* amorphous In-Zn oxide (In:Zn = 2:1), In atom (neighbours O at 2.12, 2.13, 2.19, 2.31 and 2.59 Å; H at 1.82 Å; nearest metal In at 3.19 Å; 1.82 Å from the defect) at an O vacancy holding two H (charge 0; as two H on metals; the missing O was bonded to 4 In; nearest metals In at 2.1 Å, In at 2.2 Å, In at 2.7 Å, In at 3.0 Å and In at 3.5 Å): HSE06 ΔSCF on r²SCAN geometries (remark: not checked against measurements; a learned potential made the glass; the structure isn't a minimum in HSE06) In 3d core-level shift (CLS) from the mean In binding energy in the pristine film 0.12 eV
* Co(0001) surface with an adatom, added Co atom (originally bonded to 3 Co) carrying 2 acac, cell area 1.31 nm²: r²SCAN+rVV10 (remark: a state may be metastable; crowded by its periodic images) Bader charge on Co 0.98 e, Q_Bader(ligands, total) -2.70 e, outward shift of the Co atom 0.18 Å, shortest surface bond of the Co atom 2.32 Å, number of unbroken bonds between the Co atom and the surface 4
* hydroxylated bixbyite In2O3(111) surface with a bridging OH density of 3.4 nm⁻², reaction O-H* + Hf(NMe2)4 → O-Hf(NMe2)3* + HNMe2 (first ligand exchange), surface supercell of 1.78 nm²: rev-vdW-DF2//r²SCAN+rVV10 (remark: not checked against measurements) adsorption energy before reaction, E(adsorbed) − E(separated) -1.74 eV, reaction energy after desorption of the gaseous product, relative to the separated reactants -1.44 eV, reaction energy at the most stable site found, from separated reactants to separated products -1.71 eV, energy change from separated reactants to products still adsorbed on the surface -1.76 eV, desorption energy E_des (gaseous product) 0.33 eV
* amorphous InGaZnO4, In atom (bonded to 6 O; 3.13 Å from the defect) at an O vacancy holding two H (charge 0; as two H on metals; the missing O was bonded to 2 Ga and 1 Zn; nearest metals Ga at 1.7 Å, Ga at 1.9 Å, Zn at 2.0 Å, Zn at 3.8 Å and In at 3.9 Å): HSE06 on r²SCAN geometries (remark: such values missed their lab check, which had only other elements; a learned potential made the glass) C_Q (e²qQ/h) of ¹¹⁵In 127 MHz
* MFM capacitor at 0 V (ferroelectric: tetragonal P4mm KNbO3 (001), both electrodes: Pd (001)), 16 cation planes thick, ending in NbO2 below and KO above, fcc Pd strained to fit the film, abrupt single-domain model, polarized toward the top interface: PBEsol on r²SCAN+rVV10 geometries (remark: the same calculation in HSE06 missed its lab check; carriers spilled into the film in r2SCAN+rVV10, so barriers and fields reflect a pinned band edge, not the interface) Schottky barrier for electrons Φ_Bn (P away from the contact) -0.15 eV, φ_Bn at the interface where P points from the film into the electrode 0.33 eV, E_F − E_V at the interface that the polarisation points away from 1.70 eV, Φ_p (P pointing toward the interface) 1.23 eV
* the gas-phase reaction SiMe4 + NH3 → SiMe3(NH2) + CH4: transition-state theory on ωB97M-V//PBE0-D3(BJ) (remark: not checked against measurements; the barrier from the reactants' complex may be much higher) log10 of the pseudo-first-order rate coefficient (s⁻¹) at 200 °C under 100 Pa of the co-reactant -20.6, log10 of the pseudo-first-order rate coefficient (s⁻¹) at 300 °C under 100 Pa of the co-reactant -16.3, log10 of the pseudo-first-order rate coefficient (s⁻¹) at 400 °C under 100 Pa of the co-reactant -13.4
* Rh(111) with adsorbed CH2NC(CH3)NC: rev-vdW-DF2 (remark: this method missed its lab check) formation energy relative to CH4(g), NH3(g) and H2(g) 4.21 eV
* gas-phase ion-pair formation e⁻ + W(NtBu)2 → W(NtBu)⁻ + NtBu⁺ (rearranged) + e⁻: ωB97M-V//ωB97X-D3(BJ) (remark: not checked against measurements; spin-contaminated) thermochemical threshold E_th(0 K) 10.62 eV